DFT results

one Br atom on free-standing graphene with an N-substituted divacancy (4 rim atoms replaced) / transition-state theory on rev-vdW-DF2 on r2SCAN+rVV10 geometries (remark: not checked against measurements; the atom probably desorbs more easily than it passes; rough, by a factor of ten or more; no tunnelling) / lg(k_cross/s⁻¹) for the barrier through the sheet (from the landing site, 25 °C): -40.5 / lg(k_cross/s⁻¹) for the barrier through the sheet (from the landing site, 400 °C): -11.8
one F atom on free-standing monolayer h-BN, 21.8° tilt grain boundary (pentagons and heptagons, B–B bonds), the relaxed defect's faces differ, one named the top side / transition-state theory on r2SCAN+rVV10 (remark: not checked against measurements; bonds of the sheet break open; rough, by a factor of ten or more; no tunnelling) / log10(k / s⁻¹) for passage through the sheet from the landing site on approach from above, 25 °C: -44.2 / log10 of the prefactor for crossing the barrier through the sheet in s⁻¹ (from where it lands from above, 25 °C): 12.1 / log10(k / s⁻¹) for passage through the sheet from the landing site on approach from above, 400 °C: -12.7 / log10 of the prefactor for crossing the barrier through the sheet in s⁻¹ (from where it lands from above, 400 °C): 12.3
one Ne atom on free-standing monolayer 1H-MoS2 with two neighbouring S vacancies in the upper face / transition-state theory on RPBE-D3(0) on r2SCAN+rVV10 geometries (remark: not checked against measurements; bonds of the sheet break open; new bonds form within the sheet; rough, by a factor of ten or more; no tunnelling) / log10 of the permeation rate per pore in s⁻¹ from the gas at 1 bar and 25 °C: -121.0 / log10 of the permeation rate per pore in s⁻¹ from the gas at 1 bar and 400 °C: -50.1